First-principles data

r2SCAN+rVV10//rev-vdW-DF2 gives cleavage of SiFN(CH₃)₂* into N(CH₃)₂* and SiF* on MnP-type RhSi(011) terminated by Si (axis convention b < a < c) (remark: the same calculation in rev-vdW-DF2 missed its lab check; the top lies below the separated reactants or products) an energy barrier for the surface reaction from the adsorbed initial state of 0.70 eV.

ωB97M-V/SMD//B3LYP-D4 predicts that the aqueous Ti(OH)₃-OTi(OH)₃ + HF reaction (Ti–O cleavage, TiO₂ cluster model) (3 additional explicit water molecules, 1 M etchant, pathway in which the metal first binds the incoming group) (remark: this method missed its lab check; the metal has fewer neighbors than in many solids, so may react far more easily than its film; the metal may hold too few waters; ωB97M-V's barriers on metals are below measured ones; forms with a further bridge, which can be much lower, were left out) has a gas-phase electronic contribution to the activation free energy at 25 °C of 96.9 kJ/mol, a continuum solvation contribution to the Gibbs energy of activation at 25 °C of -48.2 kJ/mol, a ΔZPE term of the free-energy barrier ΔG‡ at 25 °C of -3.4 kJ/mol, a thermal enthalpy correction to ΔG‡ (excluding ZPE) at 25 °C of -4.6 kJ/mol and an entropic component of the activation free energy (−TΔS, 25 °C) of 7.5 kJ/mol.

r2SCAN + one-dimensional multiphonon theory with HSE06 coupling gives a Ti interstitial (Tiᵢ) in silicon (total magnetic moment 2 μB for q = +2 and 3 μB for q = +1) (remark: one charge would lose its carrier to a band; this level is far from its measurements; depends on where the coupling is taken; such values missed their lab check badly, and real capture can be far faster) a hole capture cross-section σ_p at room temperature via direct multiphonon emission, defect charge q = +1 before capture of 1.4e-20 cm².

ωB97X-D3(BJ) predicts that gaseous SiCl3(SH)⁻ (doublet, anion of: trichloro(sulfanyl)silane) has a vibrational zero-point energy of 0.387 eV, a lowest harmonic frequency of 96 cm^-1 and a highest vibrational frequency in the harmonic approximation of 2766 cm^-1.

DFT (r2SCAN) predicts that Coᵢ migration in boron nitride (F-43m) (path: the lowest for long-range travel, charge 0) (remark: a rival form or path lies close; it may have changed its form; not checked against measurements) has a migration energy at +1% strain under uniaxial stress along [110], most favorable orientation of 0.838 eV.

DFT (r2SCAN) predicts that the substitutional-interstitial Si-B pair (Si on the Cu site) in copper (Fm-3m) (supercell, N_sites = 108) (remark: not checked against measurements; the lone B has another site of nearly the same energy; may not be converged with the k-mesh) has a binding energy (most stable structure identified, positive for attraction and negative for repulsion) of 0.017 eV.

LAK on r2SCAN geometries gives bulk GaAs (F-43m) in which 1.56% of the arsenic sites are occupied by carbon (impurity density 3.4×10²⁰ cm⁻³) (non-SOC calculation, ordered array of neutral impurities, host at its undoped r2SCAN lattice constants) (remark: the same calculation in HSE06 missed its lab check) a computed E_g(doped) − E_g(undoped), taken between host-like band edges of -0.107 eV.

ωB97M-V/C-PCM//B3LYP-D4 predicts that Si-C bond breaking by acid hydrolysis (H₃O⁺, aqueous) in the Si(NH₂)₃-CH₂SiH₃ cluster model of SiCN (with 3 extra explicit water molecules and 1 M etchant, via an associative route) (remark: this method missed its lab check) has a G(product complex) − G(separated reactants) at 25 °C of -165.7 kJ/mol.

harmonic transition-state theory on optB88-vdW//rev-vdW-DF2 gives the reaction Ta(NH2)(Cp)* → Ta(Cp)* + NH2* on N-terminated ε-TaN(10-11) (remark: the same calculation in rev-vdW-DF2 missed its lab check on barriers) a log10 of the forward rate constant in s⁻¹ at 200 °C of 8.1, a log10 of the forward rate constant in s⁻¹ at 300 °C of 9.0, a log10 of the forward rate constant in s⁻¹ at 400 °C of 9.7 and a log10 of the reverse rate constant in s⁻¹ at 300 °C, per site at unit coverages of 5.3.

HSE06 on r2SCAN geometries gives an O atom (neighbours Ga at 1.85 Å (which has 4 O), Ga at 1.86 Å (4 O), Zn at 1.90 Å (3 O); 2.54 Å from the defect) at interstitial H (charge 0; as H on metal; nearest metals Zn at 1.7 Å, In at 2.6 Å, In at 2.8 Å, In at 3.0 Å and Ga at 3.2 Å) in low-density a-InGaZnO₄ (ρ = 4.75 g/cm³) (remark: a learned potential made the glass; the structure isn't a minimum in HSE06; this form is never the stable one in HSE06) a ¹⁷O isotropic hyperfine coupling constant of -17.4 MHz, a principal ¹⁷O hyperfine coupling constant of smallest magnitude of -1.0 MHz, a ¹⁷O hyperfine principal value (intermediate in magnitude) of -1.4 MHz and a largest-magnitude ¹⁷O A-tensor principal component of -49.8 MHz.

r2SCAN ΔSCF on r2SCAN+rVV10 geometries gives a Br atom (bonded to 2 Ni and Al of the surface) of reacted SiBr4 (split into Br3Si (on Al and Ni) and Br (on Al and Ni)) on NiAl(110) (clean surface) (adsorbed at a surface density of 1.08 × 10¹⁴ per cm²) (remark: its lab check passed, but had no case like this; other products may be lower) a Br 3d5/2 core-level binding energy relative to E_F (calibrated against one experimental peak) of 69.28 eV.

transition-state theory on optB88-vdW//r2SCAN+rVV10 (no better than guessing on published processes) gives the initial uptake of bis(cyclopentadienyl)dihydridomolybdenum with no inhibitor on bare TiN(100) versus amorphous SiO2 with 4.1 OH per nm² (precursor at 10 Pa) (remark: r2SCAN+rVV10 missed its lab check on sticking probabilities; first steps on ideal surfaces, not a film's selectivity; one patch of a glass that a learned potential made; the slab has a lower form; this approach missed its lab check on selectivity; uptake on SiO2 may be too high; uptake on TiN(100) may be too high) an orders of magnitude in uptake-rate ratio, TiN(100) over SiO₂, at 350 °C of 3.1.

hybrid DFT (HSE06) predicts that Mg on In's site in free-standing monolayer InSe (remark: such sites, shapes and spins missed their lab check) has a net spin magnetic moment (q = +1) of 0.0 Bohr magnetons, a nearest-neighbour Mg–Se distance in charge state +1 of 2.49 Å, a Bader charge on Mg (q = +1) of 1.60 e, a net spin magnetic moment (q = 0) of 1 Bohr magnetons, a nearest-neighbour Mg–Se distance in charge state 0 of 2.53 Å and a Bader charge on Mg (q = 0) of 1.57 e.

PBE0-D3(BJ)//ωB97X-D3(BJ) gives dissociative electron attachment to gas-phase TaHCl₄ yielding TaCl₄⁻ + H (remark: not checked against measurements; a ground state's spin is unsure) a thermochemical onset at 0 K of 0.60 eV.

a collision-limit estimate on CCSD(T)//PBE0-D3(BJ) gives the gas-phase reaction GeH2(PH3) → GeH2 + PH3 (remark: not checked against measurements) an upper-bound log10 k(p→∞) at 200 °C, with k in s⁻¹ of 7.9, an upper-bound log10 k(p→∞) at 300 °C, with k in s⁻¹ of 9.4 and an upper-bound log10 k(p→∞) at 400 °C, with k in s⁻¹ of 10.4.

PBE0-D3(BJ)//ωB97X-D3(BJ) gives the gas-phase dissociative ionization e⁻ + SnF2Br → SnFBr + F⁺ + 2 e⁻ (remark: not checked against measurements) a thermochemical onset at 0 K of 20.22 eV.

ωB97M-V//ωB97X-D3(BJ) predicts that the gas-phase dissociative ionization e⁻ + GeH2(NCMe) → GeH(NCMe)⁺ + H + 2 e⁻ (NCMe: acetonitrile) (remark: not checked against measurements) has a thermochemical onset at 0 K of 8.94 eV.

transition-state theory with Eckart tunneling on ωB97M-V//ωB97X-D3(BJ) predicts that the bimolecular gas-phase exchange HfF₄ + Si₂H₆ → HfHF₃ + SiH₃SiH₂F (remark: not checked against measurements) has a log₁₀ of the rate coefficient in cm³ molecule⁻¹ s⁻¹ at 100 °C in the high-pressure limit of -26.6, a log₁₀ of the rate coefficient in cm³ molecule⁻¹ s⁻¹ at 200 °C in the high-pressure limit of -24.0, a log₁₀ of the rate coefficient in cm³ molecule⁻¹ s⁻¹ at 300 °C in the high-pressure limit of -22.2 and a log₁₀ of the rate coefficient in cm³ molecule⁻¹ s⁻¹ at 400 °C in the high-pressure limit of -21.0.

LAK gives the lithium barium silicide Li₂BaSi (Pmmn) (DFT-r2SCAN optimised structure, a_0 < c_0 < b_0) (remark: its Fermi surface is small, so slight doping could change this greatly) a resistivity–mean free path product for transport along a, constant-λ approximation of 362 ×10⁻¹⁶ Ω m², a b-axis ρ₀λ figure of merit in the constant-mean-free-path approximation of 787 ×10⁻¹⁶ Ω m², a resistivity–mean free path product for transport along c, constant-λ approximation of 637 ×10⁻¹⁶ Ω m² and a ρλ product (constant mean free path, from the direction-averaged conductivity) of 536 ×10⁻¹⁶ Ω m².

LAK on r2SCAN geometries predicts that an O atom (bonded to 3 In and 1 Zn at 1.92 to 2.24 Å) in In-Ga-Zn oxide (amorphous, 4:2:3 metal atomic ratio) (defect-free, melt-quenched sample 3) (remark: such values missed their lab check; a learned potential made the glass) has a C_Q(¹⁷O) of 2.62 MHz.

PBEsol on HSE06 geometries predicts that Ti on Hf's site next to a vacancy of O in monoclinic HfO2 (P21/c) (charge 0, spin 1, on the O site with 3 Hf at a mean 2.08 Å, about C1 symmetry, nucleus: Hf with 6 O at 2.01 to 2.24 Å, 3.35 Å from the atom with the most spin) has a Voronoi atomic spin population ρ of 0.167 electrons.

r2SCAN-D4/SMD//B3LYP-D4 with 12 explicit outer waters gives the loss of H⁺ from the neutral complex [MoO₂(H₂PO₄)(OH)(H₂O)₂] to give [MoO₂(HPO₄)(OH)(H₂O)₂]⁻ in water (ligand, in any protonation state: phosphate) (remark: the same calculation in ωB97M-V/SMD missed its lab check; the method's mean absolute error on like measurements is 2.6 log units) a dissociation constant (pKa, 25 °C) of -0.8.

transition-state theory on r2SCAN on r2SCAN+rVV10 geometries predicts that one H2O molecule in low-k organosilicate glass (SiCOH) with a 1:1 CH3:Si ratio (Si₂₂C₂₂O₃₃H₆₆ supercell) (remark: not checked against measurements; the glass is a bond-switching model; may hold only below about 10^4 Pa; uncertain by an order of magnitude or more; a real film may be far more permeable; in some cells a lower path may be missing) has a log10 permeability in mol/(m s Pa) at 25 °C (dilute-gas limit, median of 5 cells) of -16.1.

a collision-limit estimate on PBE0-D3(BJ) gives the gas-phase reaction Mn(CF3)(CO)5 → Mn(CF3)(CO)4 + CO (remark: not checked against measurements) an upper-bound log10 k(p→∞) at 200 °C, with k in s⁻¹ of 0.4, an upper-bound log10 k(p→∞) at 300 °C, with k in s⁻¹ of 3.4 and an upper-bound log10 k(p→∞) at 400 °C, with k in s⁻¹ of 5.5.